We ran PBEsol on a Cr2SbTe6(11-20) slab (space group P-31m, #162) (d_slab = 14.0 Å) (remark: not the ground state) and found that its near-Fermi-level density of states (DOS, window half-width ≈ 0.2 eV) is 0.460 states/eV per atom, its DOS spin polarization near EF is 40.94 % and its highest spin moment of any atom is 2.693 μ_B.
We ran SevenNet-l3i5 (machine-learned potential) on Fe9Se7S (space group F-43m, #216) and found that its volume per atom is 16.1 Å^3/atom.
We ran r2SCAN on Ru3RhAl8 (space group C2/m) and found that its theoretical band gap is 0.00 eV.
We ran r2SCAN+D3(BJ) on a two-dimensional structure of Pt2TaSSe5 (space group Cm, #8) (thickness 1 layer) (remark: doubtful) and found that its work function φ is 4.45 eV.
We ran PBEsol on a CsI2Br(0 0 1) slab (space group Pnma, #62) (d_slab = 14.5 Å) and found that its surface energy per unit area is 0.10 J/m².
We ran HSE06 on an Au_Pd^0 center (next to 4 Au, 6 Pd and 2 Sb) in Au2Pd5Sb (space group C2/m, #12) (32 atoms per supercell, pure elements as reference) (remark: doubtful: it includes the strain energy of another functional's geometry) and found that its formation energy is 0.62 eV.
When a Si_Fe center in L12 PtFe3 (1 out of 24) is calculated with r2SCAN (remark: doubtful), the total magnetization of the cell is 68.48 μ_B.
When Ti substituting for Au in AuIn2 (space group Fm-3m) (1 in 8) is calculated with HSE06, the substitution energy E_sub is 1.82 eV.